1. B7N6As (I-4m2): PBEsol formation energy -0.9 eV/atom
2. InS₆Sr₂V (No. 25): PBEsol formation energy -1.2 eV/atom
3. Hf₂N₆Nb₃Zr (No. 156): MACE-MPA-0 (machine-learned potential) formation energy -1.4 eV/atom
4. cubic O₃SnSr (No. 221): RPBE (remark: doubtful: it includes the strain energy of another functional's geometry) formation energy -2.0 eV/atom
5. AlFeSm (No. 38): PBE formation energy -0.2 eV/atom
6. AlO₈Sr₄Ta (No. 12): r2SCAN formation energy -3.3 eV/atom
7. NbTaSi2 (Immm): PBEsol formation energy -0.4 eV/atom
8. As₂In₃P (No. 20): PBEsol formation energy -0.2 eV/atom
9. ordered W₀.₅Mo₀.₅Se₂ (No. 164): rev-vdW-DF2 formation energy -0.6 eV/atom
10. MgCdAlGa3O8 (R3m): PBEsol formation energy -2.2 eV/atom
11. AgAuMgSn (No. 216): PBEsol formation energy -0.2 eV/atom
12. Au₅CuSn₆ (No. 164): LDA formation energy -0.2 eV/atom
13. KMoAl2F6 (Fm-3m): PBE formation energy -1.8 eV/atom
14. PTi (No. 187): AM05 (remark: doubtful: it includes the strain energy of another functional's geometry) formation energy -1.1 eV/atom [expt.: PTi (P63/mmc): formation enthalpy = -282.8 kJ/mol, or -1.466 eV/atom (298 K, relative to red phosphorus)]
15. 6H-GeC (P63mc), started as P63mc (form 2): LDA formation energy 0.4 eV/atom
16. CrTiTaN3 (P-3m1): PET-OMat-S (machine-learned potential) formation energy -1.1 eV/atom